When F2HLi (R-3m) is calculated with DFT (PBEsol), the formation energy is -2.38 eV per atom. As measured, it has a formation enthalpy of -945.3 kJ/mol (298 K).